The reaction N-H* + Si2Cl6 → N-Si(SiCl3)Cl2* + HCl on amorphous Si3N4 with 4.3 NH2 and 4.3 NH per nm² (1.16 nm² cell) was studied in r²SCAN+rVV10 (remark: its edge-sharing tetrahedra may be unusually reactive; one patch of a glass that a learned potential made; the slab has a lower form), where its d(Si–N) of the new bond in the product equals 1.68 angstrom.